DFT results

compound, system, method, remark, "binding energy (positive if bound) relative to interstitial H 4.8 Å into the GaN, Fermi level at the CBM of GaN [eV]"
C on Ga's site with added H near the interface of SiO2 on the polar faces of GaN, "3.7 Å from the SiO2/Ga-face GaN(0001) interface (interface 1), on the GaN side", r²SCAN, one site in one model; not checked against measurements, 3.37